Computed values

TlHg6Se4Br5 in I4/m by r2SCAN+rVV10 -> distance to the convex hull 1 meV per atom, energy of cohesion 2.07 eV/atom, ρ 7.65 g/cm3, formation energy with SOC -0.493 eV/atom
Ba5Sr6 in Immm by r2SCAN meta-GGA -> plasma frequency ωp 1.43 eV, rms Fermi velocity ⟨v_F²⟩^(1/2) 2.53 ×10⁵ m/s, ρ0 × λ 65.5 ×10⁻¹⁶ Ω m², min. plasma freq. 1.10 eV, largest principal value of ωp 1.58 eV, resistivity × MFP along the best axis 54.9 ×10⁻¹⁶ Ω m²
CrPSe in P2_13 by r2SCAN + SOC -> total spin magnetisation (μ₀M_spin) 0.65 T
SrAs2P in C2/m by r2SCAN meta-GGA -> solar absorptance αs (opaque) 64 %, visible transmittance T_vis at a film thickness of 10 nm 39 %, energy width ΔE of the hyperbolic window 0.00 eV, absorptive part ε2 of the interband dielectric function averaged from 800 to 2500 nm 2.5
Cu2C3S3 in P-1 by HSE06 hybrid DFT -> calculated E_gap 0.00 eV
ZrNi3Ga2 in P6_3/mmc by r2SCAN meta-GGA -> absorptive part ε2 of the interband dielectric function averaged from 800 to 2500 nm 32
C17H19MnO2 in P-1 by r2SCAN + SOC -> magnitude of the valence-band spin splitting 0.00 meV, valence-band spin-splitting strength αv 0.00 eV Å, spin-splitting energy ΔE (CB) 0.00 meV, linear spin-splitting coefficient of the conduction band 0.00 eV Å
BaBiO2F in P2_1/m by r2SCAN meta-GGA -> mean Bader atomic volume of barium 25.6 Å³, mean Bader atomic volume of bismuth 28.0 Å³, mean Bader atomic volume of oxygen 17.2 Å³, mean Bader atomic volume of fluorine 19.1 Å³